2H-tungsten diselenide, vacancy-N pair (Va(Se)–N(Se)), 2H polytype, at the measured lattice, charge -1, atom: Se with 3 W at 2.49 to 2.52 Å, 3.5 Å from the defect | PBEsol ΔSCF on r2SCAN geometries (remark: such values missed their lab check, which had only other elements; the ground state's spin is unsure) | Se 3d binding energy shift with respect to the pristine bulk -0.46 eV